DFT results

| formula | case | functional | chlorine-magnesium distance in the transition-state geometry, for the bond that forms [Å] | silicon-fluorine distance in the transition-state geometry, for the bond that forms [Å] | interatomic Si-Cl distance in the activated complex (bond cleaved by the reaction) [Å] | lower bound on the imaginary frequency of the transition state [cm⁻¹] |
|---|---|---|---|---|---|---|
| MgF2(110) | ligand transfer F* + SiCl(CH3)3 → Cl* + SiF(CH3)3, which hands Cl to a top Mg atom (originally bonded to 5 F), 1.58 nm² surface cell | r²SCAN+rVV10 | 2.46 | 2.18 | 2.40 | 124 |